We ran r2SCAN-D4//ωB97X-D3(BJ) on PtF₆ + HN(CH₃)₂ → Pt(N(CH₃)₂)F₅ + HF (protonolysis, gas phase) (remark: the same calculation in ωB97M-V missed its lab check on transition metals' reaction enthalpies; spin-contaminated; a species has a lower, rearranged form; strong spin-orbit coupling is left out) and found that its reaction enthalpy at 298 K is -272.9 kJ/mol. When the gas-phase protolysis MoH2Cp2 + CH3CH2OH → MoH(CH3CH2O)Cp2 + H2 is calculated with PBE0-D3(BJ)//ωB97X-D3(BJ) (remark: the same calculation in ωB97M-V missed its lab check on transition metals' reaction enthalpies), the reaction enthalpy at 298 K is 32.2 kJ/mol. When W(CH₃)₆ + SiH₃N(CH₃)₂ → W(N(CH₃)₂)(CH₃)₅ + SiH₃CH₃ (ligand exchange, gas phase) is calculated with ωB97M-V//ωB97X-D3(BJ) (ωB97X-V for some structures) (remark: not checked against measurements), the reaction enthalpy at 298 K is -66.1 kJ/mol, the Gibbs energy of reaction at 100 °C and 1 bar is -58.2 kJ/mol, the Gibbs energy of reaction at 200 °C and 1 bar is -55.9 kJ/mol, the Gibbs energy of reaction at 300 °C and 1 bar is -53.5 kJ/mol and the Gibbs energy of reaction at 400 °C and 1 bar is -51.2 kJ/mol. We ran PBE0-D3(BJ)//ωB97X-D3(BJ) on the gas-phase protolysis SiH3N(CH3)2 + CH3CH(CH3)OH → SiH3OCH(CH3)2 + HN(CH3)2 and found that its reaction enthalpy at 298 K is -37.4 kJ/mol. We ran PBE0-D3(BJ)//ωB97X-D3(BJ) on the gas-phase silylation MoCp2Cl2 + SiH4 → Mo(SiH3)CpCl2 + CpH (remark: not checked against measurements) and found that its reaction enthalpy at 298 K is 91.1 kJ/mol. We ran ωB97M-V//ωB97X-D3(BJ) on the bimolecular gas-phase insertion step SiF₂ + Ti(CH₃)Cl₃ → Ti(SiF₂CH₃)Cl₃ (remark: this method missed its lab check on transition metals' reaction enthalpies) and found that its reaction enthalpy at 298 K is -126.6 kJ/mol, its Gibbs energy of reaction at 100 °C and 1 bar is -64.9 kJ/mol, its Gibbs energy of reaction at 200 °C and 1 bar is -46.9 kJ/mol, its Gibbs energy of reaction at 300 °C and 1 bar is -28.7 kJ/mol and its Gibbs energy of reaction at 400 °C and 1 bar is -10.5 kJ/mol. We ran PBE0-D3(BJ)//ωB97X-D3(BJ) on the gas-phase silylation reaction RhCl(PF₃)₂ + SiHCl₃ → Rh(SiCl₃)(PF₃)₂ + HCl (remark: not checked against measurements; an atom bridges the metal and another atom in the product) and found that its reaction enthalpy at 298 K is -1.3 kJ/mol. When the gas-phase protolysis SiBr4 + HN(CH3)2 → SiBr3N(CH3)2 + HBr is calculated with ωB97M-V//ωB97X-D3(BJ), the reaction enthalpy at 298 K is 0.4 kJ/mol, the Gibbs energy of reaction at 100 °C and 1 bar is 1.9 kJ/mol, the Gibbs energy of reaction at 200 °C and 1 bar is 2.4 kJ/mol, the Gibbs energy of reaction at 300 °C and 1 bar is 2.9 kJ/mol and the Gibbs energy of reaction at 400 °C and 1 bar is 3.3 kJ/mol. We ran r2SCAN-D4//ωB97X-D3(BJ) on the gas-phase reaction of Al(CH₃CH(CH₃)O)(CH₃)₂ with CH₃OH to form Al(CH₃O)(CH₃)₂ and CH₃CH(CH₃)OH and found that its reaction enthalpy at 298 K is 0.7 kJ/mol. When the gas-phase oxidative addition Rh(MeCp) + CH4 → RhH(MeCp)(CH3) is calculated with PBE0-D3(BJ)//ωB97X-D3(BJ) (remark: the same calculation in ωB97M-V missed its lab check on transition metals' reaction enthalpies), the reaction enthalpy at 298 K is -62.6 kJ/mol. We ran CCSD(T)//ωB97X-D3(BJ) on the metathesis reaction SiH₂(CH₃)₂ + AlH₃ → SiH₃CH₃ + AlH₂(CH₃) in the gas phase (remark: not checked against measurements) and found that its reaction enthalpy at 298 K is -1.3 kJ/mol. When the vapor-phase abstraction reaction of Sn(CH₃)₄ with bromine atoms producing Sn(CH₂)(CH₃)₃ and HBr is calculated with r2SCAN-D4//ωB97X-D3(BJ), the reaction enthalpy at 298 K is 45.0 kJ/mol. When the gas-phase ligand exchange Hf(N(CH3)2)3Cp + Si2H6 → HfH(N(CH3)2)2Cp + CH3N(CH3)SiH2SiH3 is calculated with r2SCAN-D4//ωB97X-D3(BJ) (remark: not checked against measurements), the reaction enthalpy at 298 K is 50.2 kJ/mol. We ran ωB97M-V//ωB97X-D3(BJ) on the gas-phase protolysis Cu(iPr-amd) + HN(CH3)2 → Cu(N(CH3)2) + HiPr-amd (HiPr-amd: N,N'-diisopropylacetamidine, iPr-amd: N,N'-diisopropylacetamidinate) (remark: this method missed its lab check on transition metals' reaction enthalpies) and found that its reaction enthalpy at 298 K is 80.2 kJ/mol, its Gibbs energy of reaction at 100 °C and 1 bar is 73.9 kJ/mol, its Gibbs energy of reaction at 200 °C and 1 bar is 71.7 kJ/mol, its Gibbs energy of reaction at 300 °C and 1 bar is 69.5 kJ/mol and its Gibbs energy of reaction at 400 °C and 1 bar is 67.1 kJ/mol. We ran PW6B95-D3(BJ)//ωB97X-D3(BJ) on the gas-phase reaction HfCpCl3 + Si(OH)(NH2)3 → Hf(OSi(NH2)3)CpCl2 + HCl (second reactant: a molecular model of a silanol on nitride; surface modeled: silicon nitride) (remark: not checked against measurements; the new group bends back onto the metal, which a surface may not allow) and found that its reaction enthalpy at 298 K is -21.5 kJ/mol. When the gas-phase reaction CpRu(CO)2(C2H5) + CH₃CH₂OH → Ru(CH₃CH₂O)(C₂H₅)(CO)₂ + C5H6 is calculated with PBE0-D3(BJ)//ωB97X-D3(BJ) (remark: the same calculation in ωB97M-V missed its lab check on transition metals' reaction enthalpies), the reaction enthalpy at 298 K is 160.6 kJ/mol. When the reaction of Zr(NH₂)₃Cl with NH₃ to form Zr(NH₂)₄ and HCl in the gas phase is calculated with PBE0-D3(BJ)//ωB97X-D3(BJ) (remark: the same calculation in ωB97M-V missed its lab check on transition metals' reaction enthalpies), the reaction enthalpy at 298 K is 115.9 kJ/mol. We ran ωB97M-V//ωB97X-D3(BJ) on the reaction of PtF₆ with H₂O₂ to form Pt(OOH)F₅ and HF in the gas phase (remark: this method missed its lab check on transition metals' reaction enthalpies; a species has a lower, rearranged form; strong spin-orbit coupling is left out) and found that its reaction enthalpy at 298 K is -193.4 kJ/mol, its Gibbs energy of reaction at 100 °C and 1 bar is -195.1 kJ/mol, its Gibbs energy of reaction at 200 °C and 1 bar is -195.4 kJ/mol, its Gibbs energy of reaction at 300 °C and 1 bar is -195.9 kJ/mol and its Gibbs energy of reaction at 400 °C and 1 bar is -196.4 kJ/mol. We ran r2SCAN-D4//ωB97X-D3(BJ) on the gas-phase protolysis Pt(MeCp)(CH3)3 + HBr → Pt(CH3)3Br + MeCpH (MeCpH: 1-methylcyclopentadiene) (remark: the same calculation in ωB97M-V missed its lab check on transition metals' reaction enthalpies) and found that its reaction enthalpy at 298 K is 15.2 kJ/mol. We ran PBE0-D3(BJ)//ωB97X-D3(BJ) on the gas-phase silylation Ir(Me-amd)(CO)2 + Si2H6 → Ir(SiH3)(CO)2 + SiH3N(C(CH3)(NCH3))(CH3) (Me-amd: N,N'-dimethylacetamidinate) (remark: not checked against measurements) and found that its reaction enthalpy at 298 K is 72.1 kJ/mol. When the metathesis reaction SnH(CH₃)₃ + BH₃ → SnH₂(CH₃)₂ + BH₂CH₃ in the gas phase is calculated with ωB97M-V//ωB97X-D3(BJ) (remark: not checked against measurements), the reaction enthalpy at 298 K is -32.9 kJ/mol, the Gibbs energy of reaction at 100 °C and 1 bar is -40.6 kJ/mol, the Gibbs energy of reaction at 200 °C and 1 bar is -42.9 kJ/mol, the Gibbs energy of reaction at 300 °C and 1 bar is -45.2 kJ/mol and the Gibbs energy of reaction at 400 °C and 1 bar is -47.5 kJ/mol. We ran PBE0-D3(BJ)//ωB97X-D3(BJ) on the reaction of BCl(OH)₂ with H₂O to form B(OH)₃ and HCl in the gas phase and found that its reaction enthalpy at 298 K is -39.0 kJ/mol. We ran ωB97M-V//ωB97X-D3(BJ) on the gas-phase abstraction Sc(Me-amd)3 + H → Sc(CH3NC(CH3)NCH2)(Me-amd)2 + H2 (Me-amd: N,N'-dimethylacetamidinate) (remark: this method missed its lab check on transition metals' reaction enthalpies) and found that its reaction enthalpy at 298 K is -74.3 kJ/mol, its Gibbs energy of reaction at 100 °C and 1 bar is -82.6 kJ/mol, its Gibbs energy of reaction at 200 °C and 1 bar is -85.5 kJ/mol, its Gibbs energy of reaction at 300 °C and 1 bar is -88.7 kJ/mol and its Gibbs energy of reaction at 400 °C and 1 bar is -92.1 kJ/mol. When the metathesis reaction MoOF₄ + BCl₃ → MoOClF₃ + BCl₂F in the gas phase is calculated with CCSD(T)//ωB97X-D3(BJ) (remark: not checked against measurements), the reaction enthalpy at 298 K is -44.9 kJ/mol. When the gas-phase ligand exchange Rh(hfac)(CO)2 + SiH2Cl2 → RhCl(CO)2 + SiH2ClOC(CF3)(CHC(CF3)(O)) (hfac: hexafluoroacetylacetonate) is calculated with ωB97M-V//ωB97X-D3(BJ) (remark: not checked against measurements), the reaction enthalpy at 298 K is 108.9 kJ/mol, the Gibbs energy of reaction at 100 °C and 1 bar is 95.8 kJ/mol, the Gibbs energy of reaction at 200 °C and 1 bar is 92.5 kJ/mol, the Gibbs energy of reaction at 300 °C and 1 bar is 89.3 kJ/mol and the Gibbs energy of reaction at 400 °C and 1 bar is 86.1 kJ/mol. When the reaction of NbH₂F₃ with H₂ to form NbH₃F₂ and HF in the gas phase is calculated with ωB97M-V//ωB97X-D3(BJ) (remark: this method missed its lab check on transition metals' reaction enthalpies), the reaction enthalpy at 298 K is 111.4 kJ/mol, the Gibbs energy of reaction at 100 °C and 1 bar is 103.0 kJ/mol, the Gibbs energy of reaction at 200 °C and 1 bar is 100.9 kJ/mol, the Gibbs energy of reaction at 300 °C and 1 bar is 98.9 kJ/mol and the Gibbs energy of reaction at 400 °C and 1 bar is 97.0 kJ/mol. We ran CCSD(T)//ωB97X-D3(BJ) on the reaction of GaF₃ with CH₃SH to form Ga(CH₃S)F₂ and HF in the gas phase and found that its reaction enthalpy at 298 K is -19.0 kJ/mol. When Ga(CH₃)₃ + HN(CH₃)₂ → Ga(N(CH₃)₂)(CH₃)₂ + CH₄ (protonolysis, gas phase) is calculated with PW6B95-D3(BJ)//ωB97X-D3(BJ), the reaction enthalpy at 298 K is -70.8 kJ/mol. When the gas-phase ligand exchange CpNi(allyl) + SiCl(CH₃)₃ → CpNiCl + Si(CH₂CHCH₂)(CH₃)₃ is calculated with r2SCAN-D4//ωB97X-D3(BJ) (remark: not checked against measurements), the reaction enthalpy at 298 K is 75.0 kJ/mol. When the gas-phase oxidative addition Rh(C2H4)Cp + HF → RhH(C2H4)CpF is calculated with ωB97M-V//ωB97X-D3(BJ) (remark: this method missed its lab check on transition metals' reaction enthalpies), the reaction enthalpy at 298 K is -48.9 kJ/mol, the Gibbs energy of reaction at 100 °C and 1 bar is 4.1 kJ/mol, the Gibbs energy of reaction at 200 °C and 1 bar is 18.4 kJ/mol, the Gibbs energy of reaction at 300 °C and 1 bar is 32.8 kJ/mol and the Gibbs energy of reaction at 400 °C and 1 bar is 47.1 kJ/mol. We ran PBE0-D3(BJ)//ωB97X-D3(BJ) on the gas-phase protolysis Zr(N(CH3)2)4 + HI → Zr(N(CH3)2)3I + HN(CH3)2 (remark: the same calculation in ωB97M-V missed its lab check on transition metals' reaction enthalpies) and found that its reaction enthalpy at 298 K is -120.5 kJ/mol. When the gas-phase protolysis Sc(N(CH₃)₂)3 + HI → Sc(N(CH₃)₂)2I + HN(CH₃)₂ is calculated with PBE0-D3(BJ)//ωB97X-D3(BJ) (remark: the same calculation in ωB97M-V missed its lab check on transition metals' reaction enthalpies), the reaction enthalpy at 298 K is -126.6 kJ/mol.